HSE06 on r2SCAN geometries run on amorphous InGaZnO4 cooled from the melt at 3 K/ps, O atom (bonded to 2 In and 1 Zn; 2.90 Å from the defect) at interstitial H (charge -1; as a hydroxyl; nearest metals In at 2.5 Å, Zn at 2.6 Å, In at 2.6 Å, Ga at 2.8 Å and Zn at 2.8 Å) (remark: such values missed their lab check; a learned potential made the glass; it may ionize in a larger cell; metals trap two of the electrons, and in HSE06 such forms are almost never as stable as charge +1) finished: nuclear quadrupole coupling constant C_Q of ¹⁷O = 4.74 MHz